Computed values

At the PBE0 level, the Si-Ta pair (SiHf–TaHf) in monoclinic HfO2 (P21/c) shows a (2+/1+) thermodynamic transition level above the valence band edge of 0.80 eV, a (1+/0) thermodynamic transition level above the valence band edge of 5.06 eV and a (0/1-) thermodynamic transition level above the valence band edge of 5.17 eV.
According to r2SCAN with HSE06 band edges, La on Ba's site in Ba2ZnN2 (I4/mmm) (remark: further charges may be stable) has a (1+/0) thermodynamic transition level above the valence band edge of 1.26 eV and a (1+/0) thermodynamic transition level below the conduction band edge of 0.01 eV.
At the r2SCAN meta-GGA level, a dilute solid solution of aluminum in Mn3Sn2 (Pnma) (remark: it replaces Sn; with a chemical potential of -0.08 eV for the replaced atom) shows a heat of solution with respect to the pure elemental solute of -0.05 eV.
According to r2SCAN with HSE06 band edges, a substitutional Cl impurity at the O site (ClO) in GeO6Se2 (P21/c) (at (0.29, 0.71, 0.59) on a 4e lattice site) has a (1+/0) thermodynamic transition level above the valence band edge of 2.81 eV, a (1+/0) thermodynamic transition level below the conduction band edge of 3.02 eV, a (0/1-) thermodynamic transition level above the valence band edge of 4.06 eV and a (0/1-) thermodynamic transition level below the conduction band edge of 1.77 eV.